Within PBEsol, LaBiCu₂O₂Te₂ (P4mm) (with the lattice vectors of LaYCu₂O₂Te₂) (remark: without LO-TO splitting) is found to have a top optical phonon of 409 cm⁻¹. NaLiSeO₄ (I-4) was studied in MACE-MPA-0 (machine-learned potential) (remark: without LO-TO splitting), where its top optical phonon equals 788 cm⁻¹. Within PBEsol, Cs₂PoBrCl₅ (I4mm) (+3% biaxial strain parallel to (100), zero out-of-plane strain) (remark: without LO-TO splitting) is found to have a top optical phonon of 269 cm⁻¹. Within HSE06, orthorhombic RuB₂ (+0.75% shear, axes [001] and [100]) (remark: without LO-TO splitting) is found to have a top optical phonon of 855 cm⁻¹. Pd₂Tl₃ (P-3m1) (-2.4% biaxial strain parallel to (10-10), zero out-of-plane strain) was studied in PET-OMat-S (machine-learned potential) (remark: without LO-TO splitting), where its top optical phonon equals 160 cm⁻¹. AgTlI₂ (I4/mcm) (at 3 GPa) was studied in PBEsol (remark: without LO-TO splitting), where its top optical phonon equals 151 cm⁻¹. SrHfNb₂O₈ (P-3m1) was studied in r2SCAN+D3(BJ) (remark: without LO-TO splitting), where its top optical phonon equals 961 cm⁻¹. Within LDA, CuCN (R3m) (remark: doubtful: it relaxed to a cell whose proportions differ from the given one's by over 8%; without LO-TO splitting) is found to have a top optical phonon of 2167 cm⁻¹. Within PET-OMat-S (machine-learned potential), LiCd2GaS4 (I-42m) (-1.5% biaxial strain in the (001) plane) (remark: without LO-TO splitting) is found to have a top optical phonon of 339 cm⁻¹. Within r2SCAN, Ge₅Sn (I-4m2) (remark: without LO-TO splitting) is found to have a top optical phonon of 277 cm⁻¹. LaCoH₆ (R-3m) (-1.5% biaxial strain parallel to (0001), zero out-of-plane strain) was studied in r2SCAN (remark: without LO-TO splitting), where its top optical phonon equals 1993 cm⁻¹. Hg₄SiGe₃Te₄ (P3m1) was studied in PET-OMat-S (machine-learned potential) (remark: without LO-TO splitting), where its top optical phonon equals 230 cm⁻¹.